Simulation summary

Co5Si6 (space group Immm) by TM (remark: doubtful: it includes the strain energy of another functional's geometry) => heat of formation -0.57 eV atom⁻¹
PNO2F6 (space group No. 12), (001) biaxial strain, ε = -2% by rev-vdW-DF2 (remark: doubtful) => hole conductivity effective mass (directional harmonic mean) 8.817 m0